Calculations on AlLaNi (space group P-62m) with r²SCAN+rVV10+SOC yield an average volume per atom of 20 Å3/atom. Calculations on SiZr5 (space group R32) with r²SCAN+D3(BJ)-ATM yield an average volume per atom of 21 Å3/atom. With SG4, we obtain for Al2As3Ga2Sb (space group C2) an average volume per atom of 24 Å3/atom. With PET-OMat-S (machine-learned potential), we obtain for NV2Zn (space group R-3m) an average volume per atom of 12 Å3/atom.